First-principles data

Q: What does PBEsol give for Si: silicon with 1 Pt and 3 H added, in charge state +1, structure 4675fd?
A: The energy difference ΔE with respect to the starting configuration is -0.45 eV.

Task: estimate the vdW-DF-cx result for LuTeCl (space group C2/m).
Answer: theoretical minimum vertical gap of the isolated monolayer minus its band gap 0.00 eV, single-layer E_vac − E_VBM (E_vac − E_F for a metal) 5.63 eV, ΔE_vac across an isolated layer 0.00 eV, theoretical band gap shift of the free-standing single layer relative to the bulk 0.12 eV and 2D magnetization M_2D of a freestanding layer 0 μB per nm²

Q: What does r²SCAN give for BeZnAl6As8 (space group P3m1)?
A: The mean atomic volume is 22.1 A^3/atom.

Q: What does golden rule with model ε(q) on k·p from HSE with spin-orbit coupling, exact exchange interpolated by composition give for strained AlGaIn2Sb4 with ε = −2%?
A: The base-10 logarithm of the direct electron Auger coefficient is -28.06 cm⁶/s.